HISS run on TaZn₄Zr₅ [P4/mmm] finished: computed band gap Eg = 0.0 eV
PBEsol run on Al₃AsPSb [C222₁] (remark: doubtful) finished: average electronic part of the relative permittivity = 10.27, n∞ (orientational average) = 3.205
LDA run on Cr₂LaP₂(101) [I4/mmm], 7.1 Å film (remark: doubtful) finished: net spin moment = 0.5 μ_B/atom
HSE06 run on Sr2AgAl [P21/m], (010) surface, 9.3 Å film finished: E_vac − EF = 2.8 eV
r2SCAN+SOC run on Al₂GaGeLa₂(112̄0) [P6̄m2], 8.6 Å film (remark: doubtful: it includes the strain energy of another functional's geometry) finished: γ_surf = 1.2 J m-2
PBEsol run on CHf₈N₅ [Cm], neutral interstitial O atom (Oᵢ), 28-atom cell finished: N(E) within ~0.4 eV of EF = 0.401 states/eV per atom
PET-OMAD-S (machine-learned potential) run on Hf4Zr2GaBi2 [Amm2] finished: volume per atom = 22 Å³/atom
r²SCAN run on Pb5S3SeTe [Imm2], (100) surface, 4.3 Å film finished: ionization potential (IP) = 4.4 eV
PBEsol+SOC run on plutonium diantimonide(110) [Cmce], 6.5 Å film finished: N(E) within ~0.4 eV of EF = 2.038 states/eV per atom, largest atomic spin magnetic moment = 4.764 μB, maximum absolute local orbital moment = 2.891 μB
PBEsol run on CuS₂Y [P3m1] finished: frequency of the lowest Γ-point optical mode (negative values denote imaginary frequencies) = 95.37 1/cm, average electronic part of the relative permittivity = 9.021, n∞ (orientational average) = 3.003
HSE06 run on PdSn, (110)-oriented slab, about 10 Å thick, with Ge for the outermost Sn finished: computed band gap Eg = 0.0 eV
r²SCAN run on chalcopyrite-type CuN₂P, substitutional vanadium on the Cu site, 1 in 8 finished: net spin magnetisation per cell = 4 μB, largest atomic spin magnetic moment = 2.542 μB